First-principles data

Within optB86b-vdW, TaI3Br2 (P6_3/mmc) is found to have a lattice energy of 105.0 kJ mol⁻¹.